When a neutral In-on-Y antisite in YIn3N4 (Pm-3m) (32-atom cell, from the pure elements) is calculated with PET-OMAD-S (machine-learned potential), the E_f is 3.63 eV. We ran DFT-PBEsol on a neutral indium monovacancy (site 2 of 5) in Al3In5As8 (Cm) (32-site supercell, all Δμ = 0 relative to the elemental phases) (remark: doubtful) and found that its E_f is 3.13 eV. When the (101) surface of Ba3Ti2O6 (I4/mmm) (11.7 Å film) is calculated with DFT-PBEsol, the work function φ is 1.71 eV. We ran PET-OMat-S (machine-learned potential) on Ti substituting for Sc in ScIrAu2 (P4/mmm) (1 in 8) and found that its energy of substitution is 1.09 eV.